Calculated properties

1. HgBiAs, film with its surfaces parallel to the (11-20) planes, thickness ≈ 8 Å: DFT-PBEsol ionization potential (IP) 4.45 eV